Calculations on tetragonal BaMgAu₅Si₂ (space group P4/mmm, No. 123) with r²SCAN yield a formation energy of -0.42 eV/atom.
Calculations on hexagonal LaPt₅ (space group P6/mmm, No. 191) with r²SCAN yield a states at Fermi level with spin-orbit coupling of 0.68 per eV per atom and a cohesive energy with spin-orbit coupling of 5.73 eV/atom.
With r2SCAN+U, we obtain for triclinic Ca₄Fe₉O₁₇ (space group P1, No. 1) a gap slope with pressure of -45.1 meV/GPa, a theoretical gap slope with log volume of 6.56 eV, a theoretical least direct gap slope with log volume of 5.82 eV, a log moment slope with log volume of 0.08 and a hydrostatic bulk modulus of 145 GPa.
With r²SCAN, we obtain for monoclinic Bi₂MgRuO₆ (space group P2₁/c, No. 14) a mean spins with what they induce (Ru) of 2 μB.
With r2SCAN+rVV10 shifted to the HSE06 gap, we obtain for tetragonal Cs₂SrCuCl₆ (space group I4/mmm, No. 139) an onset of direct absorption at 1 per μm of 2.96 eV, a theoretical onset above band gap of 0.03 eV, an onset of direct absorption at 10 per μm of 3.44 eV, a direct absorption at 589 nm of 0.00 per μm and an efficiency of an ideal solar cell 0.5 μm thick by direct absorption of 2.5 %.
Calculations on orthorhombic Ba₂CdF₆ (space group Immm, No. 71) with r²SCAN yield a hole mass (along c) of 6.8 m_e, a hole mass (along a) of 9.6 m_e and a hole mass (along b) of 9.7 m_e.
With r2SCAN+rVV10, we obtain for CdSb2 (space group Pna21) an elastic constant (C44) of 24.6 GPa, an elastic constant (C55) of 16.7 GPa and an elastic constant (C66) of 16.7 GPa.
With r2SCAN+rVV10, we obtain for triclinic C₄₀H₂₀F₈N₄O₈ (space group P1̄, No. 2) a formation energy of -0.38 eV/atom.